Calculated properties

formula; symmetry; case; method; remark; result
outward migration of atomic fluorine at the silicon-terminated (10-12) surface of TaSi2; -; adsorbed fluorine at 9.8 atoms per nm² (10 per cell), only the most loosely bound atom below the surface, moving from its most favorable site between 2.15 and 4.3 Å deep to the most favorable one at most 2.15 Å deep; RPBE on rescaled rev-vdW-DF2 geometries; "not checked against measurements; the layer reconstructs the surface, and other reconstructions may be lower; metastable, as a structure with a displaced host atom lies lower; the saddle leads to a state with a displaced host atom; not the effective barrier, as the route passes a lower minimum that would trap the atom"; energy of the saddle point relative to the starting site (without zero-point energy) 0.60 eV
fluorinated wurtzite ZnO(10-10), with 11.9 F per nm²; -; ligand transfer F* + PCl3 → Cl* + PFCl2, which hands Cl to a top Zn atom (originally bonded to 4 F and 1 O), 1.34 nm² cell; r²SCAN+rVV10; "not checked against measurements; the surface is metastable, as it has a lower form"; "adsorption energy before reaction (negative if bound) -0.68 eV; reaction energy (from the separated reactants to the adsorbed products, before desorption) -0.84 eV; reaction energy (from the separated reactants to the separated products, in the surface's lowest form found) -0.89 eV"
gas-phase dissociative electron attachment e⁻ + ZnH(NHtBu) → Zn(NHtBu) + H⁻; -; -; CCSD(T)//ωB97X-D3(BJ); not checked against measurements; thermochemical threshold energy at 0 K 2.79 eV
InF3(01-12) facet; -; ligand transfer F* + HI → I* + HF, which hands I to a top In atom (originally bonded to 6 F), 1.17 nm² surface cell; rev-vdW-DF2//r²SCAN+rVV10; not checked against measurements; "adsorption energy before reaction (negative if bound) -0.37 eV; reaction energy (from the separated reactants to the separated products) -0.66 eV; reaction energy (from the separated reactants to the adsorbed products, before desorption) -1.07 eV; desorption energy of the gaseous product 0.41 eV"
amorphous gallium zinc oxide with an atomic Ga:Zn ratio of 1:2; -; "Zn atom (bonded to 4 O; 3.95 Å from the defect) at an O vacancy holding two H (charge +2; as one H on metal and a hydroxyl; the missing O was bonded to 1 Ga and 3 Zn; nearest metals Ga at 1.7 Å, Zn at 2.3 Å, Zn at 2.8 Å, Zn at 3.0 Å and Zn at 3.4 Å)"; r2SCAN; "such values missed their lab check; a learned potential made the glass; the sign means little, as η is near 1"; "quadrupole coupling C_Q of ⁶⁷Zn -39.2 MHz; field-gradient asymmetry η 0.98"
GaAlAs2 (P-4m2) with Mg on 3.12% of the Ga sites (3.4×10²⁰ cm⁻³); -; ordered alloy, periodic array of neutral dopants, at the undoped r2SCAN lattice, no spin-orbit coupling; LAK on r²SCAN geometries; not checked against measurements; number of free holes per dopant 1
Si-O scission by HF(aq) in SiF3-OZr(OH)3 (Zr silicate cluster); -; microsolvated by 3 extra waters, 1 mol/L etchant, associative route; ωB97M-V/C-PCM//B3LYP-D4; "this method missed its lab check; includes the metal's uptake of water; the metal may hold too few waters; forms with a further bridge, which can be much lower, were left out"; "Gibbs energy of the reactant complex relative to the separated reactants (25 °C) -62.4 kJ/mol; Gibbs energy of the first transition state relative to the separated reactants (Si-F forms, 25 °C) -49.2 kJ/mol; Gibbs energy of the first intermediate relative to the separated reactants (adduct, 25 °C) -70.6 kJ/mol; Gibbs energy of the second transition state relative to the separated reactants (2 H transfers, 25 °C) -28.5 kJ/mol; Gibbs energy of the second intermediate relative to the separated reactants (adduct, 25 °C) -51.7 kJ/mol; Gibbs energy of the third transition state relative to the separated reactants (Si-O forms, 25 °C) -45.7 kJ/mol"
cubic AlSb; -; Zn_i, neutral defects, 1 × 10²⁰ cm⁻³, 300 K, RTA; r²SCAN + T-matrix and Boltzmann transport; this method missed its lab check; "phonon frequency (below which 50% of the heat is carried) 1.5 THz; phonon mean free path (below which 50% of the heat is carried) 170 nm"
Rh(111) (clean surface); -; ordered monolayer of the carboxylic acid C7H5F9O2 (R-COOH → RCOO* + ½ H2, R = 1H,1H,2H,2H-perfluorohexyl), molecular coverage 2.68 nm⁻², 1 per periodic cell; r²SCAN+rVV10 on rev-vdW-DF2 geometries; "this kind of calculation missed its lab check; such changes were mostly too negative"; change in work function on coating -0.45 eV
amorphous gallium zinc oxide with an atomic Ga:Zn ratio of 2:1; -; "O atom (neighbours Ga at 1.84 Å (which has 4 O), Ga at 1.84 Å (4 O), Zn at 2.05 Å (4 O); 2.13 Å from the defect) at an O vacancy (charge +2; the missing O was bonded to 1 Ga and 2 Zn; nearest metals Ga at 1.9 Å, Zn at 2.9 Å, Ga at 2.9 Å, Zn at 3.0 Å and Zn at 3.1 Å), broadened by 1 eV, energy scale aligned to the experimental peak of ZnO"; LAK with a full core hole on r²SCAN geometries; "not checked against measurements; a learned potential made the glass"; "peak cross-section of the O K-edge absorption (1st of 4 peaks) 1.08 Mb; peak cross-section of the O K-edge absorption (2nd of 4 peaks) 1.00 Mb; peak cross-section of the O K-edge absorption (3rd of 4 peaks) 0.60 Mb; peak cross-section of the O K-edge absorption (4th of 4 peaks) 0.39 Mb"
a-InGaZnO (In:Ga:Zn = 2:3:1); -; "O atom (bonded to 1 In and 2 Ga; 2.95 Å from the defect) at interstitial H (charge -1; as a hydroxyl; nearest metals Ga at 2.3 Å, In at 2.8 Å, In at 2.8 Å, In at 2.9 Å and Ga at 2.9 Å)"; LAK on r²SCAN geometries; "such values missed their lab check; a learned potential made the glass; metals trap two of the electrons, and in HSE06 such forms are almost never as stable as charge +1; includes a lasting rearrangement of the glass"; quadrupole coupling C_Q of ¹⁷O 4.68 MHz
α-cristobalite SiO2(101) surface with 4.9 single silanol groups per nm²; -; band of the bend of OH bonded to Si and Y (one mode per cell) at the reacting site after the step Y-O-H* + HfCl4 → Y-O-HfCl3* + HCl (earlier: YCp3 binds at O-H and loses Cp as CpH, then H2O replaces the grafted group's Cp with OH, releasing CpH (twice)), cell area 1.6 nm²; PBEsol; "not checked against measurements; another conformer than in r2SCAN+rVV10; one OH had gained or lost an atom beforehand, which the equation doesn't show; the product may have lower forms"; infrared intensity (per cell, field normal to the surface) 36 km/mol
Ta; Im-3m; Cr migration by the interstitial mechanism; r2SCAN; -; "Bader charge of Cr (in the lowest state) -0.71 e; magnetic moment of Cr (in the lowest state) 0 μB; relaxation volume (in the lowest state) 18.0 Å³; shortest Cr-Ta distance (in the lowest state) 2.22 Å"
NH2NH* → NHNH* + H* on Ir(100); -; -; rev-vdW-DF2; not checked against measurements; reaction energy (each species adsorbed separately) -0.85 eV
interstitial O near the interface of SiO2 on Si0.5Ge0.5(001) strained to Si; -; 3.7 Å into the amorphous SiO2 from interface 2, bonded to 1 O + 1 Si at charge 0, bonded to 2 Si at charge -2, Fermi level at the VBM of Si0.5Ge0.5, against O2 molecules; HISS; "one site in one model; not checked against measurements"; formation energy (charge 0) 1.45 eV
hexagonal GaN; -; As_N–Cd_Ga complex, most favourable atomic arrangement for each defect charge; r2SCAN; not checked against measurements; "lowest principal value of the elastic dipole (positive if it expands the crystal) (charge 0) 22.1 eV; middle principal value of the elastic dipole (positive if it expands the crystal) (charge 0) 32.0 eV; highest principal value of the elastic dipole (positive if it expands the crystal) (charge 0) 33.2 eV"
polar orthorhombic (Pca21) ZrO2 with Ba on 6.25% of the cation sites and Ta on 12.5% of the cation sites; -; no applied stress, one quasirandom Zr26Ta4Ba2O64 supercell, single-domain homogeneous reversal, Pbcm-mediated, O crossing from one side of the cation planes to the other; r2SCAN; "the same calculation in r2SCAN+rVV10 missed its lab check; real films switch at far lower fields"; "intrinsic coercive field from the path's steepest slope (forward) 12.2 MV/cm; intrinsic coercive field from the path's steepest slope (backward) 15.7 MV/cm"
w-AlN; -; Ga_Al–V_Al complex, charge -1, spin 1, about C1 symmetry, nucleus: Al with 4 N at 1.87 to 1.90 Å, 1.87 Å from the atom with the most spin; HSE06; -; "quadrupole coupling eQVzz/h of ²⁷Al 3.82 MHz; field-gradient asymmetry η 0.73; net spin on the atom (in its Voronoi cell) 0.000 electrons; net s spin on the atom (in its PAW sphere) -0.003 electrons; net p spin on the atom (in its PAW sphere) -0.005 electrons; net d spin on the atom (in its PAW sphere) 0.004 electrons"
homogeneous gas-phase protolytic reaction between Nb(OH)3F2 and H2O producing Nb(OH)4F and HF; -; -; CCSD(T)//ωB97X-D3(BJ); the same calculation in ωB97M-V missed its lab check on transition metals' reaction enthalpies; reaction enthalpy at 298 K 32.3 kJ/mol
ordered Ga0.25Al0.75P; P-43m; Bi-for-Al substitution, ordered alloy; HSE06; -; "highest stable charge 2 e; lowest stable charge 0.00 e"
monoclinic HfO2(-111) after chlorination, with terminal and bridging Cl densities of 2.3 and 6.9 per nm²; -; one impact of a neutral 50 eV Ar atom, 0° incidence, aimed 0.1 Å from the midpoint of the widest opening between the uppermost atoms, line of flight 0.14 Å from an O atom lying 0.6 Å beneath the top and 1.89 Å from a Hf atom lying 0.1 Å beneath the top, T_slab = 0 K, at the force maximum on the projectile; RPBE on r²SCAN geometries; "not checked against measurements; one trajectory, not a mean"; potential energy (relative to the slab at rest and the projectile far away) 20.80 eV
3C-SiC; F-43m; B on Si's site next to interstitial H, 3C polytype, charge 0, C3v symmetry; r2SCAN; -; "bond length H-C (at the defect) 1.088 Å; bond length B-H (at the defect) 1.557 Å; net spin moment 0 μB"
Al(111) (clean surface); -; ordered monolayer of the carboxylic acid C5H10O2 (R-COOH → RCOO* + ½ H2, R = butyl), molecular coverage 4.15 nm⁻², 2 per periodic cell; BEEF-vdW on rev-vdW-DF2 geometries; not checked against measurements; work function of the uncoated surface 4.27 eV
homogeneous gas-phase protolytic reaction between SiBr3I and HI producing SiBr2I2 and HBr; -; -; ωB97M-V//ωB97X-D3(BJ); this method missed its lab check on activation energies; activation enthalpy at 298 K (from separated reactants, singlet path) 177.8 kJ/mol